Computed values

Ni14AlSb (P4/mmm) | r2SCAN | calculated band gap: 0.00 eV
Sr6N3HI2 (P-3m1) | HSE06 | calculated band gap: 2.87 eV
C15H11N5O (P-1) | HSE06 | calculated band gap: 2.84 eV
K2PbNb2O7 (I4/mmm) | r2SCAN | calculated band gap: 1.84 eV